Relaxed structures from a DFT study of Sn(NMe2)4 adsorbed on fluorinated rutile TiO2(110), with 5.2 terminal F and 5.2 bridging F per nm²

They can include metastable forms and reference structures, such as a clean host or a free molecule. Learned potentials proposed many of the starting structures, and made any amorphous part.

A slab (C8F12H36N4O72SnTi36), relaxed in r2SCAN+rVV10 with the first 54 atoms held:
169
Lattice="10.9719 0 0 3.3121 10.4601 0 0 0 35" pbc="T T F"
H 0.694 0.504 5
H 3.074 2.247 5
H 5.455 3.991 5
H 7.835 5.734 5
H 10.216 7.477 5
H 12.597 9.221 5
H 6.2 1.511 5.433
O 2.484 1.582 5.391
O 4.865 3.325 5.391
H 8.581 3.255 5.433
H 10.962 4.998 5.433
O 7.245 5.068 5.391
H 2.371 6.741 5.433
O 9.626 6.812 5.391
H 4.751 8.485 5.433
O 12.007 8.555 5.391
H 7.132 10.228 5.433
O 3.415 10.299 5.391
O 6.676 0.872 6.001
O 9.057 2.615 6.001
O 11.438 4.358 6.001
O 2.846 6.102 6.001
O 5.227 7.845 6.001
O 7.608 9.588 6.001
Ti 0 0 7.27
Ti 5.486 0 7.27
O 9.032 0.152 7.27
O 4.321 1.591 7.27
Ti 2.381 1.743 7.27
Ti 7.867 1.743 7.27
O 11.413 1.895 7.27
O 6.701 3.335 7.27
Ti 4.761 3.487 7.27
Ti 10.247 3.487 7.27
O 2.821 3.639 7.27
O 9.082 5.078 7.27
Ti 1.656 5.23 7.27
Ti 7.142 5.23 7.27
O 5.202 5.382 7.27
O 11.463 6.821 7.27
Ti 4.037 6.973 7.27
Ti 9.523 6.973 7.27
O 7.583 7.125 7.27
O 2.871 8.565 7.27
Ti 6.417 8.717 7.27
Ti 11.903 8.717 7.27
O 9.963 8.869 7.27
O 5.252 10.308 7.27
O 6.676 0.872 8.538
O 9.057 2.615 8.538
O 11.438 4.358 8.538
O 2.846 6.102 8.538
O 5.227 7.845 8.538
O 7.608 9.588 8.538
O 2.404 1.734 9.295
O 4.782 3.478 9.295
O 7.163 5.218 9.296
O 9.541 6.962 9.293
O 11.924 8.705 9.293
O 3.332 10.45 9.293
O 8.623 0.725 10.535
Ti 6.697 0.867 10.478
O 4.763 1.003 10.548
O 11.005 2.469 10.534
Ti 9.079 2.609 10.478
O 7.144 2.747 10.549
O 2.413 4.212 10.537
Ti 11.458 4.354 10.477
O 9.523 4.489 10.548
O 4.794 5.955 10.534
Ti 2.868 6.096 10.478
O 11.905 6.233 10.548
O 7.175 7.699 10.535
Ti 5.248 7.841 10.477
O 3.315 7.977 10.549
O 9.555 9.442 10.536
Ti 7.63 9.582 10.479
O 5.695 9.72 10.549
Ti 1.253 0.896 10.583
Ti 3.628 2.635 10.566
Ti 6.013 4.382 10.571
Ti 8.4 6.129 10.562
Ti 10.785 7.875 10.578
Ti 13.161 9.616 10.571
O 0.016 -0.001 11.835
O 2.395 1.742 11.835
O 4.781 3.479 11.836
O 7.15 5.232 11.842
O 9.538 6.964 11.836
O 11.918 8.715 11.834
O 6.694 0.861 12.523
O 9.079 2.603 12.521
O 11.452 4.347 12.522
O 2.868 6.091 12.52
O 5.249 7.835 12.523
O 7.627 9.576 12.524
Ti 5.464 0.047 13.706
Ti 7.846 1.787 13.699
Ti 10.232 3.523 13.701
Ti 12.601 5.282 13.701
Ti 4.015 7.019 13.697
Ti 6.394 8.768 13.702
O 9.03 0.167 13.811
O 4.354 1.553 13.78
O 11.414 1.914 13.813
O 6.75 3.306 13.792
O 2.824 3.657 13.814
O 9.105 5.034 13.802
O 5.193 5.398 13.812
O 11.504 6.789 13.768
O 7.586 7.145 13.821
O 2.909 8.533 13.786
O 9.96 8.885 13.815
O 5.288 10.275 13.789
Ti 10.957 0.035 13.902
Ti 2.37 1.782 13.904
Ti 4.745 3.526 13.869
Ti 7.131 5.266 13.873
Ti 9.508 7.011 13.876
Ti 11.89 8.755 13.9
F 6.691 0.867 15.031
F 9.084 2.589 15.026
F 11.457 4.357 15.028
F 2.848 6.106 15.024
F 5.243 7.842 15.03
F 7.62 9.587 15.032
F 4.828 3.42 15.649
F 9.61 6.909 15.647
F 2.424 1.71 15.671
F 7.123 5.233 15.675
F 11.943 8.67 15.666
F 3.348 10.428 15.668
H 9.225 4.66 16.596
H 4.691 5.613 16.665
H 7.171 2.959 16.833
H 7.388 7.359 16.824
H 8.573 8.52 17.417
H 10.172 3.553 17.602
C 9.45 4.378 17.63
C 4.526 6.085 17.641
H 4.985 7.074 17.635
H 8.383 1.983 17.677
C 7.635 8.007 17.664
C 7.635 2.773 17.811
H 3.443 6.21 17.764
H 6.853 8.776 17.759
H 4.474 3.376 17.967
H 9.91 5.243 18.11
N 8.277 3.951 18.367
H 6.864 2.404 18.491
N 5.042 5.287 18.736
C 4.383 4 18.864
N 7.792 7.238 18.88
H 3.311 4.169 19.032
Sn 7.039 5.381 19.147
H 4.781 3.457 19.724
H 9.101 8.555 19.85
C 8.152 8.033 20.031
H 7.396 8.8 20.26
H 8.272 7.404 20.915
H 8.972 4.06 21.026
N 7.064 4.91 21.111
H 5.185 5.756 21.471
C 8.274 4.465 21.761
C 6.088 5.473 22.015
H 8.776 5.274 22.317
H 8.053 3.668 22.484
H 6.463 6.366 22.542
H 5.81 4.739 22.783

A slab (C8F12H36N4O72SnTi36), relaxed in r2SCAN+rVV10 with the first 54 atoms held:
169
Lattice="10.9719 0 0 3.3121 10.4601 0 0 0 35" pbc="T T F"
H 0.694 0.504 5
H 3.074 2.247 5
H 5.455 3.991 5
H 7.835 5.734 5
H 10.216 7.477 5
H 12.597 9.221 5
H 6.2 1.511 5.433
O 2.484 1.582 5.391
O 4.865 3.325 5.391
H 8.581 3.255 5.433
H 10.962 4.998 5.433
O 7.245 5.068 5.391
H 2.371 6.741 5.433
O 9.626 6.812 5.391
H 4.751 8.485 5.433
O 12.007 8.555 5.391
H 7.132 10.228 5.433
O 3.415 10.299 5.391
O 6.676 0.872 6.001
O 9.057 2.615 6.001
O 11.438 4.358 6.001
O 2.846 6.102 6.001
O 5.227 7.845 6.001
O 7.608 9.588 6.001
Ti 0 0 7.27
Ti 5.486 0 7.27
O 9.032 0.152 7.27
O 4.321 1.591 7.27
Ti 2.381 1.743 7.27
Ti 7.867 1.743 7.27
O 11.413 1.895 7.27
O 6.701 3.335 7.27
Ti 4.761 3.487 7.27
Ti 10.247 3.487 7.27
O 2.821 3.639 7.27
O 9.082 5.078 7.27
Ti 1.656 5.23 7.27
Ti 7.142 5.23 7.27
O 5.202 5.382 7.27
O 11.463 6.821 7.27
Ti 4.037 6.973 7.27
Ti 9.523 6.973 7.27
O 7.583 7.125 7.27
O 2.871 8.565 7.27
Ti 6.417 8.717 7.27
Ti 11.903 8.717 7.27
O 9.963 8.869 7.27
O 5.252 10.308 7.27
O 6.676 0.872 8.538
O 9.057 2.615 8.538
O 11.438 4.358 8.538
O 2.846 6.102 8.538
O 5.227 7.845 8.538
O 7.608 9.588 8.538
O 2.4 1.733 9.295
O 4.78 3.474 9.293
O 7.162 5.22 9.293
O 9.543 6.963 9.293
O 11.924 8.708 9.294
O 3.334 10.449 9.294
O 8.623 0.726 10.535
Ti 6.696 0.867 10.479
O 4.763 1.003 10.548
O 11.005 2.469 10.537
Ti 9.078 2.609 10.478
O 7.143 2.746 10.549
O 2.412 4.21 10.535
Ti 11.458 4.353 10.478
O 9.524 4.489 10.548
O 4.793 5.955 10.534
Ti 2.867 6.095 10.477
O 11.905 6.233 10.547
O 7.175 7.699 10.536
Ti 5.247 7.84 10.478
O 3.313 7.976 10.549
O 9.555 9.443 10.536
Ti 7.629 9.582 10.477
O 5.694 9.72 10.547
Ti 1.252 0.894 10.568
Ti 3.639 2.643 10.563
Ti 6.022 4.389 10.578
Ti 8.399 6.128 10.571
Ti 10.776 7.869 10.582
Ti 13.15 9.608 10.568
O 0.012 0.001 11.835
O 2.397 1.732 11.842
O 4.772 3.484 11.835
O 7.157 5.225 11.834
O 9.54 6.97 11.835
O 11.919 8.713 11.835
O 6.694 0.862 12.525
O 9.073 2.603 12.524
O 11.456 4.35 12.522
O 2.862 6.087 12.522
O 5.245 7.834 12.519
O 7.626 9.58 12.523
Ti 5.471 0.038 13.702
Ti 7.846 1.787 13.708
Ti 10.223 3.533 13.698
Ti 12.603 5.279 13.703
Ti 4.018 7.011 13.699
Ti 6.397 8.758 13.698
O 9.027 0.168 13.806
O 4.362 1.56 13.795
O 11.417 1.919 13.813
O 6.735 3.299 13.791
O 2.81 3.647 13.826
O 9.115 5.044 13.785
O 5.201 5.402 13.796
O 11.5 6.789 13.788
O 7.583 7.143 13.811
O 2.909 8.532 13.79
O 9.962 8.887 13.815
O 5.281 10.262 13.786
Ti 10.956 0.036 13.87
Ti 2.37 1.776 13.869
Ti 4.748 3.52 13.88
Ti 7.127 5.266 13.9
Ti 9.508 7.009 13.901
Ti 11.895 8.752 13.905
F 6.692 0.864 15.034
F 9.073 2.61 15.032
F 11.439 4.367 15.027
F 2.863 6.096 15.03
F 5.246 7.819 15.022
F 7.623 9.583 15.031
F 2.432 1.643 15.664
F 4.79 3.497 15.656
F 7.173 5.196 15.667
F 9.565 6.931 15.667
F 11.946 8.684 15.672
F 3.331 10.456 15.654
H 2.498 3.811 16.611
H 5.342 9.666 16.677
H 11.231 2.387 16.809
H 4.492 1.311 16.875
H 5.966 2.031 17.517
C 2.302 4.096 17.65
H 1.748 5.043 17.636
C 5.176 1.298 17.723
H 10.661 3.822 17.675
C 5.727 9.355 17.654
H 6.808 9.497 17.666
H 5.65 0.305 17.779
C 11.184 2.866 17.796
H 5.519 8.284 17.763
H 14.092 10.105 17.956
H 3.267 4.252 18.135
N 1.524 3.108 18.371
H 10.59 2.232 18.457
N 5.105 10.077 18.747
N 4.484 1.639 18.949
C 3.679 9.828 18.858
H 3.52 8.755 19.018
Sn 2.481 1.491 19.175
H 14.241 10.367 19.716
H 6.152 2.36 19.991
C 5.333 1.639 20.118
H 5.79 0.654 20.301
H 4.767 1.92 21.008
N 1.986 1.645 21.127
H 1.792 3.725 21.056
H 5.477 10.05 21.472
C 1.922 2.927 21.788
C 2.159 0.53 22.027
H 2.824 3.138 22.385
H 1.065 2.964 22.476
H 3.098 0.591 22.602
H 1.337 0.492 22.755

A slab (C8F12H36N4O72SnTi36), relaxed in r2SCAN+rVV10 with the first 54 atoms held:
169
Lattice="10.9719 0 0 3.3121 10.4601 0 0 0 35" pbc="T T F"
H 0.694 0.504 5
H 3.074 2.247 5
H 5.455 3.991 5
H 7.835 5.734 5
H 10.216 7.477 5
H 12.597 9.221 5
H 6.2 1.511 5.433
O 2.484 1.582 5.391
O 4.865 3.325 5.391
H 8.581 3.255 5.433
H 10.962 4.998 5.433
O 7.245 5.068 5.391
H 2.371 6.741 5.433
O 9.626 6.812 5.391
H 4.751 8.485 5.433
O 12.007 8.555 5.391
H 7.132 10.228 5.433
O 3.415 10.299 5.391
O 6.676 0.872 6.001
O 9.057 2.615 6.001
O 11.438 4.358 6.001
O 2.846 6.102 6.001
O 5.227 7.845 6.001
O 7.608 9.588 6.001
Ti 0 0 7.27
Ti 5.486 0 7.27
O 9.032 0.152 7.27
O 4.321 1.591 7.27
Ti 2.381 1.743 7.27
Ti 7.867 1.743 7.27
O 11.413 1.895 7.27
O 6.701 3.335 7.27
Ti 4.761 3.487 7.27
Ti 10.247 3.487 7.27
O 2.821 3.639 7.27
O 9.082 5.078 7.27
Ti 1.656 5.23 7.27
Ti 7.142 5.23 7.27
O 5.202 5.382 7.27
O 11.463 6.821 7.27
Ti 4.037 6.973 7.27
Ti 9.523 6.973 7.27
O 7.583 7.125 7.27
O 2.871 8.565 7.27
Ti 6.417 8.717 7.27
Ti 11.903 8.717 7.27
O 9.963 8.869 7.27
O 5.252 10.308 7.27
O 6.676 0.872 8.538
O 9.057 2.615 8.538
O 11.438 4.358 8.538
O 2.846 6.102 8.538
O 5.227 7.845 8.538
O 7.608 9.588 8.538
O 2.403 1.735 9.295
O 4.784 3.475 9.294
O 7.163 5.22 9.294
O 9.546 6.964 9.294
O 11.927 8.709 9.294
O 3.337 10.45 9.295
O 8.622 0.723 10.535
Ti 6.685 0.858 10.477
O 4.761 1 10.547
O 11.005 2.467 10.534
Ti 9.067 2.602 10.477
O 2.41 4.208 10.536
Ti 11.447 4.344 10.478
O 9.523 4.487 10.548
O 4.79 5.952 10.533
Ti 2.856 6.087 10.478
O 11.903 6.23 10.549
O 7.172 7.695 10.535
Ti 5.234 7.832 10.477
O 9.553 9.438 10.534
Ti 7.618 9.573 10.475
O 5.692 9.716 10.548
Ti 1.165 0.829 10.569
Ti 3.553 2.576 10.564
O 7.142 2.744 10.551
Ti 5.937 4.325 10.57
Ti 8.313 6.064 10.579
Ti 10.689 7.803 10.576
O 3.311 7.973 10.551
Ti 13.065 9.546 10.575
O 0.016 0.001 11.838
O 2.405 1.73 11.841
O 4.773 3.485 11.833
O 7.159 5.221 11.834
O 9.54 6.965 11.837
O 11.922 8.708 11.836
O 6.699 0.852 12.517
O 9.091 2.602 12.523
O 11.459 4.344 12.527
O 2.866 6.08 12.526
O 5.246 7.825 12.52
O 7.631 9.57 12.519
Ti 7.932 1.674 13.69
Ti 10.306 3.424 13.712
Ti 1.709 5.168 13.704
Ti 4.098 6.897 13.708
Ti 6.473 8.646 13.688
Ti 8.854 10.398 13.699
O 9.032 0.164 13.778
O 4.37 1.552 13.785
O 11.434 1.921 13.813
O 6.743 3.295 13.798
O 2.811 3.64 13.816
O 9.121 5.04 13.813
O 5.205 5.396 13.786
O 11.502 6.785 13.814
O 7.584 7.135 13.792
O 2.912 8.529 13.816
O 9.964 8.882 13.792
O 5.285 10.258 13.798
Ti 2.434 1.683 13.871
Ti 4.818 3.424 13.866
Ti 7.197 5.171 13.901
Ti 9.571 6.923 13.904
Ti 11.953 8.662 13.899
Ti 3.364 10.398 13.882
F 6.706 0.86 15.02
F 9.075 2.594 15.031
F 11.446 4.362 15.036
F 2.87 6.093 15.033
F 5.252 7.823 15.026
F 7.628 9.573 15.023
F 4.766 3.502 15.643
F 10.946 0.055 15.655
F 2.469 1.642 15.674
F 7.136 5.228 15.67
F 9.519 6.997 15.672
F 11.897 8.749 15.668
H 2.56 4.007 16.562
H 11.513 2.41 16.838
H 6.122 9.504 16.859
H 9.709 10.148 17.096
H 6.781 2.141 17.181
H 4.422 9.317 17.294
C 2.457 4.17 17.639
C 5.448 9.226 17.669
N 5.046 1.135 17.78
H 1.764 5.008 17.788
H 8.207 9.493 17.766
C 11.574 2.648 17.906
H 5.547 3.177 17.887
H 5.63 8.17 17.911
C 8.952 10.278 17.878
C 6.014 2.196 17.961
H 3.435 4.464 18.026
H 10.908 3.496 18.102
N 1.946 3.007 18.348
H 11.204 1.787 18.466
Sn 3.196 1.425 18.638
N 5.69 10.051 18.84
H 9.468 10.134 18.843
H 6.531 2.115 18.933
H 3.678 10.032 19.555
C 4.71 9.841 19.887
H 4.752 8.795 20.219
H 3.227 3.835 20.52
N 3.771 1.822 20.583
H 1.61 0.02 20.747
H 4.963 3.56 20.841
H 7.795 10.339 20.874
H 5.744 1.129 20.971
C 3.942 3.185 21.024
C 4.688 0.9 21.203
H 3.768 3.258 22.106
H 4.589 0.94 22.296

A slab (C8F12H36N4O72SnTi36), relaxed in r2SCAN+rVV10 with the first 54 atoms held:
169
Lattice="10.9719 0 0 3.3121 10.4601 0 0 0 35" pbc="T T F"
H 0.694 0.504 5
H 3.074 2.247 5
H 5.455 3.991 5
H 7.835 5.734 5
H 10.216 7.477 5
H 12.597 9.221 5
H 6.2 1.511 5.433
O 2.484 1.582 5.391
O 4.865 3.325 5.391
H 8.581 3.255 5.433
H 10.962 4.998 5.433
O 7.245 5.068 5.391
H 2.371 6.741 5.433
O 9.626 6.812 5.391
H 4.751 8.485 5.433
O 12.007 8.555 5.391
H 7.132 10.228 5.433
O 3.415 10.299 5.391
O 6.676 0.872 6.001
O 9.057 2.615 6.001
O 11.438 4.358 6.001
O 2.846 6.102 6.001
O 5.227 7.845 6.001
O 7.608 9.588 6.001
Ti 0 0 7.27
Ti 5.486 0 7.27
O 9.032 0.152 7.27
O 4.321 1.591 7.27
Ti 2.381 1.743 7.27
Ti 7.867 1.743 7.27
O 11.413 1.895 7.27
O 6.701 3.335 7.27
Ti 4.761 3.487 7.27
Ti 10.247 3.487 7.27
O 2.821 3.639 7.27
O 9.082 5.078 7.27
Ti 1.656 5.23 7.27
Ti 7.142 5.23 7.27
O 5.202 5.382 7.27
O 11.463 6.821 7.27
Ti 4.037 6.973 7.27
Ti 9.523 6.973 7.27
O 7.583 7.125 7.27
O 2.871 8.565 7.27
Ti 6.417 8.717 7.27
Ti 11.903 8.717 7.27
O 9.963 8.869 7.27
O 5.252 10.308 7.27
O 6.676 0.872 8.538
O 9.057 2.615 8.538
O 11.438 4.358 8.538
O 2.846 6.102 8.538
O 5.227 7.845 8.538
O 7.608 9.588 8.538
O 2.395 1.732 9.307
O 4.778 3.472 9.306
O 7.162 5.22 9.308
O 9.543 6.963 9.308
O 11.927 8.712 9.306
O 3.337 10.45 9.307
O 8.624 0.721 10.534
Ti 1.211 0.864 10.493
Ti 6.691 0.861 10.476
O 4.758 1.005 10.547
O 11.007 2.462 10.54
Ti 3.647 2.647 10.548
Ti 9.07 2.604 10.475
O 2.412 4.204 10.537
Ti 11.453 4.348 10.474
O 4.792 5.949 10.534
Ti 2.861 6.092 10.47
Ti 8.353 6.095 10.536
O 11.903 6.236 10.547
O 7.176 7.697 10.539
Ti 5.241 7.835 10.475
O 9.556 9.438 10.54
Ti 13.059 9.541 10.548
Ti 7.623 9.58 10.474
O 7.138 2.748 10.553
Ti 5.997 4.371 10.635
O 9.519 4.489 10.551
Ti 10.71 7.817 10.636
O 3.31 7.981 10.55
O 5.688 9.723 10.552
O 4.767 3.479 11.849
O 7.151 5.225 11.847
O 9.544 6.967 11.847
O 11.928 8.713 11.849
O 0.009 0.012 11.862
O 2.402 1.72 11.862
O 6.695 0.858 12.526
O 9.068 2.595 12.52
O 11.458 4.355 12.509
O 2.865 6.089 12.517
O 5.243 7.822 12.509
O 7.635 9.582 12.52
Ti 2.414 1.738 13.737
Ti 7.867 1.75 13.714
Ti 10.278 3.454 13.692
Ti 12.624 5.248 13.697
Ti 4.076 6.932 13.698
Ti 6.423 8.726 13.69
Ti 3.316 10.445 13.737
Ti 8.834 10.43 13.714
O 9.029 0.162 13.833
O 4.359 1.56 13.827
O 11.435 1.938 13.796
O 6.731 3.295 13.827
O 9.105 5.042 13.807
O 5.188 5.386 13.811
O 11.512 6.796 13.806
O 7.595 7.14 13.812
O 9.969 8.888 13.833
O 5.265 10.244 13.79
O 2.804 3.626 13.865
Ti 7.175 5.229 13.923
Ti 9.527 6.952 13.924
O 2.925 8.556 13.861
Ti 4.77 3.465 13.951
Ti 11.932 8.717 13.952
F 9.082 2.602 15.036
F 11.414 4.395 15.004
F 2.863 6.092 15.036
F 5.284 7.791 15.003
F 7.615 9.582 15.035
F 6.693 0.862 15.053
F 10.978 0.243 15.719
F 2.412 1.472 15.716
F 4.772 3.482 15.727
F 7.137 5.236 15.697
F 9.568 6.941 15.697
F 11.933 8.695 15.728
H 2.573 3.583 17.002
H 3.154 8.596 16.997
H 12.276 4.831 17.064
H 4.418 7.343 17.063
H 4.32 1.147 17.233
H 10.05 4.275 17.201
H 6.645 7.893 17.201
H 9.072 0.55 17.25
Sn 1.211 0.858 17.386
N 11.595 2.883 17.363
N 5.105 9.291 17.361
C 1.649 3.887 17.495
C 4.075 8.289 17.492
H 9.525 2.634 17.61
H 7.176 9.531 17.613
C 10.303 3.372 17.773
C 6.394 8.796 17.773
C 9.233 0.211 18.273
C 4.166 1.494 18.254
H 4.486 2.546 18.29
H 12.228 9.618 18.32
H 1.881 4.102 18.553
H 3.841 8.077 18.55
N 10.611 0.352 18.666
N 2.791 1.359 18.657
H 10.292 3.657 18.838
H 6.402 8.508 18.838
H 8.567 0.779 18.943
H 4.835 0.929 18.923
C 2.52 1.958 19.931
C 14.205 10.22 19.941
H 2.941 2.977 19.988
H 13.786 9.202 20.007
H 1.446 2.028 20.117
H 4.309 10.153 20.117
H 10.446 0.335 20.767
H 2.974 1.387 20.756

A slab (C8F12H36N4O72SnTi36), relaxed in r2SCAN+rVV10 with the first 54 atoms held:
169
Lattice="10.9719 0 0 3.3121 10.4601 0 0 0 35" pbc="T T F"
H 0.694 0.504 5
H 3.074 2.247 5
H 5.455 3.991 5
H 7.835 5.734 5
H 10.216 7.477 5
H 12.597 9.221 5
H 6.2 1.511 5.433
O 2.484 1.582 5.391
O 4.865 3.325 5.391
H 8.581 3.255 5.433
H 10.962 4.998 5.433
O 7.245 5.068 5.391
H 2.371 6.741 5.433
O 9.626 6.812 5.391
H 4.751 8.485 5.433
O 12.007 8.555 5.391
H 7.132 10.228 5.433
O 3.415 10.299 5.391
O 6.676 0.872 6.001
O 9.057 2.615 6.001
O 11.438 4.358 6.001
O 2.846 6.102 6.001
O 5.227 7.845 6.001
O 7.608 9.588 6.001
Ti 0 0 7.27
Ti 5.486 0 7.27
O 9.032 0.152 7.27
O 4.321 1.591 7.27
Ti 2.381 1.743 7.27
Ti 7.867 1.743 7.27
O 11.413 1.895 7.27
O 6.701 3.335 7.27
Ti 4.761 3.487 7.27
Ti 10.247 3.487 7.27
O 2.821 3.639 7.27
O 9.082 5.078 7.27
Ti 1.656 5.23 7.27
Ti 7.142 5.23 7.27
O 5.202 5.382 7.27
O 11.463 6.821 7.27
Ti 4.037 6.973 7.27
Ti 9.523 6.973 7.27
O 7.583 7.125 7.27
O 2.871 8.565 7.27
Ti 6.417 8.717 7.27
Ti 11.903 8.717 7.27
O 9.963 8.869 7.27
O 5.252 10.308 7.27
O 6.676 0.872 8.538
O 9.057 2.615 8.538
O 11.438 4.358 8.538
O 2.846 6.102 8.538
O 5.227 7.845 8.538
O 7.608 9.588 8.538
O 2.396 1.734 9.311
O 4.779 3.475 9.312
O 7.161 5.22 9.317
O 9.542 6.965 9.317
O 11.924 8.71 9.312
O 3.335 10.45 9.311
O 8.624 0.72 10.537
Ti 1.21 0.864 10.476
Ti 6.69 0.861 10.47
O 4.757 1.006 10.549
O 11.007 2.461 10.543
Ti 9.07 2.6 10.466
Ti 3.653 2.655 10.547
O 2.412 4.204 10.54
Ti 11.45 4.351 10.463
O 4.792 5.95 10.538
Ti 2.861 6.091 10.46
Ti 8.352 6.094 10.539
O 7.175 7.698 10.543
Ti 5.241 7.834 10.464
O 9.556 9.438 10.546
Ti 13.051 9.532 10.546
Ti 7.622 9.584 10.465
O 7.137 2.748 10.557
Ti 6.002 4.372 10.641
O 9.518 4.489 10.555
O 11.902 6.237 10.55
Ti 10.702 7.815 10.642
O 3.309 7.982 10.551
O 5.686 9.725 10.555
O 0.007 0.013 11.865
O 2.401 1.721 11.865
O 4.765 3.478 11.858
O 7.15 5.227 11.856
O 9.543 6.966 11.855
O 11.929 8.715 11.857
O 6.694 0.86 12.535
O 9.063 2.592 12.523
O 11.458 4.356 12.51
O 2.864 6.089 12.519
O 5.242 7.824 12.51
O 7.636 9.588 12.522
Ti 2.412 1.73 13.714
Ti 7.864 1.749 13.723
Ti 10.265 3.462 13.68
Ti 12.627 5.242 13.693
Ti 4.069 6.942 13.693
Ti 6.43 8.723 13.679
Ti 8.832 10.435 13.723
Ti 3.314 10.458 13.713
O 9.031 0.165 13.85
O 4.354 1.559 13.845
O 11.435 1.937 13.802
O 6.729 3.298 13.841
O 9.102 5.04 13.812
O 5.186 5.388 13.817
O 11.512 6.796 13.811
O 7.596 7.144 13.817
O 9.969 8.886 13.845
O 5.263 10.246 13.797
O 2.798 3.624 13.879
Ti 7.166 5.233 13.929
Ti 9.532 6.954 13.929
O 2.928 8.559 13.874
Ti 4.767 3.469 13.954
Ti 11.932 8.716 13.954
F 9.09 2.607 15.048
F 11.407 4.389 15.011
F 2.862 6.093 15.044
F 5.288 7.796 15.011
F 7.605 9.578 15.048
F 6.692 0.862 15.068
F 10.986 0.268 15.749
F 2.402 1.448 15.749
F 4.762 3.489 15.738
F 7.135 5.253 15.708
F 9.567 6.925 15.708
F 11.94 8.689 15.737
H 2.631 3.593 16.831
H 3.096 8.584 16.828
H 12.397 4.895 17.026
H 4.301 7.282 17.027
H 9.108 0.665 17.227
H 4.279 1.044 17.228
N 11.665 2.967 17.334
H 10.153 4.391 17.263
H 6.545 7.785 17.265
N 5.033 9.209 17.336
Sn 1.208 0.859 17.369
C 1.766 3.926 17.4
C 3.96 8.25 17.399
H 9.615 2.76 17.723
H 7.082 9.414 17.732
C 10.416 3.486 17.825
C 6.281 8.689 17.829
C 9.265 0.243 18.219
C 4.123 1.468 18.219
H 4.394 2.532 18.161
H 12.309 9.638 18.163
H 2.076 4.088 18.446
H 3.647 8.089 18.444
N 10.626 0.433 18.673
N 2.761 1.282 18.672
H 8.563 0.722 18.918
H 4.824 0.988 18.919
H 10.501 3.777 18.884
H 6.192 8.395 18.887
C 2.509 1.952 19.92
H 2.877 2.992 19.91
H 13.826 9.184 19.911
C 14.192 10.225 19.921
H 1.443 1.976 20.154
H 4.285 10.203 20.157
H 10.357 0.267 20.75
H 3.029 1.449 20.749
